Computed values

| compound | case | theory | remark | result |
|---|---|---|---|---|
| OH-terminated bixbyite In2O3(111) with a bridging OH density of 3.4 nm⁻² | Cl atom (in Cl5Si2; bonded to Si; one of 4 alike) of the adsorbed product of the step O-H* + Si2Cl6 → O-Si(SiCl3)Cl2* + HCl (SiCl3 = trichlorosilyl), θ = 0.56 nm⁻² | r²SCAN ΔSCF on r²SCAN+rVV10 geometries | its lab check passed, but had no case like this; the product may have lower forms | Cl 2p3/2 BE (vs. E_vac of the adsorbate-free surface, one-point calibration to experiment) 204.08 eV |
| bare (100)-oriented copper surface | Cl atom (bonded to 4 Cu of the surface) of reacted SiH2Cl2 (split into ClH2Si (on Cu) and Cl (on Cu)), θ = 0.99 nm⁻² | r²SCAN ΔSCF on r²SCAN+rVV10 geometries | its lab check passed, but had no case like this; other products may be lower | binding energy of the Cl 2p3/2 photoemission line (zero at the Fermi level, calibrated using one measured line) 198.72 eV |